Computed values

Formula & Symmetry & System & Functional & Result \\
\hline
La2Bi4O9 & C2, No. 5 & - & r2SCAN+rVV10 & volume 16.6 Å³/atom \\
15R-silicon carbide & - & anion: C & r²SCAN & energy of hydrolysis to CH4 -2.06 eV per H₂O \\
α-MnS & Fm-3m & - & r²SCAN & shear modulus 48 GPa; Young's modulus 120 GPa \\
Hf9Re4Co & P6_3/mmc, No. 194 & - & r²SCAN & bulk modulus 172 GPa \\
ZnAl2SnP4 & I-4, No. 82 & point defect H_i & SCAN & change of the cell's net moment with one H atom added 0.00 μB \\
Sc6N5 & C2/m, No. 12 & - & r²SCAN & density 4.09 g/cm³; energy above competing phases -18 meV/atom; cohesive energy 6.38 eV/atom; states at Fermi level 0.20 per eV per atom \\
NiGe7V8O32 & Fmm2, No. 42 & - & r2SCAN+U & magnetic moment 0.00 μB/atom \\
Sc4Ti2C5 & C2/m & (001) surface & r²SCAN & surface energy 1.51 J/m2 \\
In3SbAs2 & Cmc2_1, No. 36 & - & r2SCAN+rVV10 & calculated band gap 0.15 eV \\
NaZr6Ta3Nb6N12S6 & P-62m & - & r²SCAN & volume 14.0 Å³/atom \\
Cr3H3SiCO6 & P-3 & - & r2SCAN+U+rVV10 & largest atomic moment 2.39 μB; magnetisation 0.00 T; lead of parallel spins over the best other order -80 meV per magnetic atom \\
Y3Zr2Sn2Sb & P4/nmm, No. 129 & - & r²SCAN & bulk modulus 72 GPa \\
6H-BN & P63mc & - & r2SCAN+rVV10 & hole mass in the lightest direction 0.87 mₑ; hole mass in the heaviest direction 1.21 mₑ; distance from the holes' edge to the other spin's 0.00 eV; holes' distance to the next band at their edge 0.00 eV \\
Zr2MnFeSi2 & Pmc2_1, No. 26 & - & r²SCAN & shear modulus 90 GPa; Young's modulus 222 GPa \\
CsAu3S2 & P-3m1, No. 164 & (0001) surface & r2SCAN+rVV10 & ionization potential 3.98 eV \\
Hf4InN & P2/m, No. 10 & - & r²SCAN & magnetic moment 0.00 μB/atom \\